[r²SCAN+rVV10] monoclinic SiAs: elastic constant (C11) = 35.7 GPa, elastic constant (C12) = 22.4 GPa, elastic constant (C13) = 20.6 GPa, elastic constant (C22) = 152 GPa, elastic constant (C23) = 13.3 GPa, elastic constant (C33) = 95.1 GPa
[r2SCAN meta-GGA] LaMgFe₂Al₇ (Pbam): energy of formation = -0.32 eV/atom
[r²SCAN+rVV10] CsRbEu₂Sb₂ (P4mm): electrons per atom (filled shells, Cs 5p) = 5.9, band centre from the valence band top (filled shells, Cs 5p) = -10.27 eV, electrons per atom (filled shells, Rb 4p) = 6.0, band centre from the valence band top (filled shells, Rb 4p) = -13.01 eV, electrons per atom (filled shells, Eu 5d) = 1.4, electrons per atom (filled shells, Eu 4f) = 6.9
[r2SCAN meta-GGA] half-Heusler TaIrSn: mean Bader basin volume (Ta) = 15.4 Å³, mean Bader basin volume (Ir) = 24.6 Å³, mean Bader basin volume (Sn) = 19.4 Å³
[r2SCAN meta-GGA] V2MoPt8 (C2/m): theoretical band gap = 0.00 eV
[r2SCAN meta-GGA] Ti₃Ni₁₂Sb (P4/mmm): unscreened plasma energy of free electrons = 1.78 eV, least unscreened plasma energy over polarisations = 0.89 eV, lowest plasmon = 15.04 eV, plasmonic quality −ε1/ε2 at 633 nm = 0.10, sunlight absorbed by an opaque piece = 37 %, daylight through a 10 nm film = 12 %
[r2SCAN meta-GGA] Rh3IrCu (P-1): unscreened plasma energy of free electrons = 4.01 eV, least unscreened plasma energy over polarisations = 3.42 eV, plasmonic quality −ε1/ε2 at 633 nm = 0.98, sunlight absorbed by an opaque piece = 20 %, daylight through a 10 nm film = 11 %, width of hyperbolic range = 0.00 eV
[r2SCAN meta-GGA] IrAuSn4 (P4/mmm): states at the Fermi level = 0.35 per eV per atom